Ti₂V₃Co [R-3m]
functional: r2SCAN
nearest neighbours (V–Co): 2.44 Å
nearest neighbours (Ti–V): 2.85 Å